Computed values

We ran DFT (PBE) on YRu (space group Pm-3m) and found that its formation energy is -0.26 eV/atom.

When orthorhombic Ga1 Li3 O4 Rb2 (space group Ibam, orthorhombic) is calculated with r2SCAN meta-GGA, the formation energy is -1.93 eV/atom.